body-centered cubic Al was studied in vdW-DF-cx (remark: doubtful: the cell is unstable against strain in DFT), where its C11 equals 41.00 GPa, its C12 equals 81.35 GPa and its C44 equals 44.03 GPa.
Within GGA-PBEsol, tetragonal SnCdO2 in #107 (lattice fixed to that of CuSnO2) is found to have a C11 of 139.4 GPa, a C12 of 216.5 GPa, a C13 of 194.0 GPa, a C33 of 275.3 GPa and a C44 of -20.34 GPa.
rhombohedral Nb2LiKO6 in #146 was studied in MACE-MPA-0 (machine-learned potential), where its C11 equals 91.68 GPa, its C12 equals 12.74 GPa, its C13 equals 15.45 GPa, its C33 equals 158.4 GPa and its C44 equals -80.54 GPa.
rhombohedral Pt3Co3Fe2 in #166 was studied in SevenNet-0 (machine-learned potential), where its C11 equals 317.3 GPa, its C12 equals 230.6 GPa, its C13 equals 149.9 GPa, its C33 equals 397.9 GPa and its C44 equals 20.31 GPa.
tetragonal VTiO4 in #119 was studied in MACE-MPA-0 (machine-learned potential), where its C11 equals 193.2 GPa, its C12 equals 223.7 GPa, its C13 equals 133.6 GPa, its C33 equals 183.8 GPa and its C44 equals 9.77 GPa.
rhombohedral Mg2GeSiO6 in #146 (ordered, space group R3, 12% unlike pairs) was studied in MACE-MPA-0 (machine-learned potential), where its C11 equals 71.77 GPa, its C12 equals 351.1 GPa, its C13 equals 56.20 GPa, its C33 equals 248.7 GPa, its C44 equals -119.6 GPa and its highest Γ-point phonon frequency of the simulation cell equals 863.0 cm⁻¹.
rhombohedral ZnMgSe2 in #166 was studied in PET-OMat-S (machine-learned potential) (remark: doubtful: the cell is unstable against strain in DFT), where its C11 equals 93.86 GPa, its C12 equals 51.54 GPa, its C13 equals 34.14 GPa, its C33 equals 105.4 GPa and its C44 equals 8.39 GPa.
Within GGA-PBEsol, cubic Na2O in #224 (lattice fixed to that of Ag2O) is found to have a C11 of 48.72 GPa, a C12 of 69.85 GPa and a C44 of 6.80 GPa.
Within EAM (force field), NiPd in Pm-3m (remark: doubtful: the cell is unstable against strain in DFT) is found to have a C11 of 129.5 GPa, a C12 of 147.5 GPa and a C44 of 84.88 GPa.
rhombohedral Mg2SbCl in #160 was studied in MACE-MPA-0 (machine-learned potential) (remark: doubtful: the cell is unstable against strain in DFT), where its C11 equals 53.15 GPa, its C12 equals 45.15 GPa, its C13 equals 14.88 GPa, its C33 equals 35.34 GPa and its C44 equals 11.54 GPa.
In experiments on Pt (Fm-3m), the C11 is 346.7 GPa (fcc, 298 K), the C12 is 250.7 GPa (single crystal, 300 K) and the C44 is 76 GPa (fcc). Within GFN1-xTB (tight binding), Pt is found to have a C11 of 196.8 GPa, a C12 of 189.5 GPa and a C44 of -16.36 GPa.
Within EAM (force field), cubic Al2Cu in #225 (lattice fixed to that of PtAl2) is found to have a C11 of 125.3 GPa, a C12 of 85.70 GPa and a C44 of -5.39 GPa.
Within SevenNet-0 (machine-learned potential), rhombohedral TaErO2S2 in #166 is found to have a C11 of 259.1 GPa, a C12 of 203.0 GPa, a C13 of 73.66 GPa, a C33 of 130.9 GPa and a C44 of -47.20 GPa.
Ga2MnSi in Fm-3m was studied in PET-OMat-S (machine-learned potential) (remark: not the ground state), where its C11 equals 26.27 GPa, its C12 equals 91.13 GPa and its C44 equals -5.71 GPa.
Within MACE-MPA-0 (machine-learned potential), SnSiO3 in R32 is found to have a C11 of 247.0 GPa, a C12 of 179.3 GPa, a C13 of 119.1 GPa, a C33 of 279.3 GPa and a C44 of -4.13 GPa.
hexagonal Cd3Cs2N2S in #191 was studied in PET-OMat-S (machine-learned potential), where its C11 equals 52.32 GPa, its C12 equals 54.55 GPa, its C13 equals 3.52 GPa, its C33 equals 17.61 GPa and its C44 equals 0.10 GPa.
Within PET-MAD-S 1.6 (machine-learned potential), AuZn2 in Fm-3m (on the lattice of AuAl2) is found to have a C11 of 86.56 GPa, a C12 of 86.72 GPa and a C44 of -7.68 GPa.
Within SevenNet-l3i5 (machine-learned potential), hexagonal CrHfN2 in #187 is found to have a C11 of -161.6 GPa, a C12 of 527.6 GPa, a C13 of 56.39 GPa, a C33 of 370.4 GPa and a C44 of 9.06 GPa.
rhombohedral GaInSe3 in #167 was studied in SevenNet-l3i5 (machine-learned potential), where its C11 equals 60.21 GPa, its C12 equals 65.93 GPa, its C13 equals 24.85 GPa, its C33 equals 45.55 GPa and its C44 equals 2.99 GPa.
CsCl-type RhTi was studied in DFT-LDA (remark: doubtful: the cell is unstable against strain in DFT), where its C11 equals 178.8 GPa, its C12 equals 247.7 GPa and its C44 equals 69.82 GPa.
Within PET-OMat-S (machine-learned potential), tetragonal Ti2SrSi2 in #99 is found to have a C11 of 80.66 GPa, a C12 of 15.89 GPa, a C13 of 30.58 GPa, a C33 of 67.09 GPa and a C44 of -6.96 GPa.
Within PET-MAD-S 1.6 (machine-learned potential), cubic InPdCuAg in #216 is found to have a C11 of 111.4 GPa, a C12 of 112.8 GPa and a C44 of 53.47 GPa.
tetragonal Ag in #139 was studied in GGA-PBEsol (remark: doubtful: the cell is unstable against strain in DFT), where its C11 equals 109.3 GPa, its C12 equals 126.5 GPa, its C13 equals 113.5 GPa, its C33 equals 136.6 GPa and its C44 equals 69.14 GPa.
trigonal Au3CsO2 in #164 was studied in MACE-MPA-0 (machine-learned potential) (remark: doubtful: it relaxed to a cell whose proportions differ from the given one's by over 8%), where its C11 equals 24.42 GPa, its C12 equals 13.34 GPa, its C13 equals 5.51 GPa, its C33 equals 14.92 GPa and its C44 equals 0.52 GPa.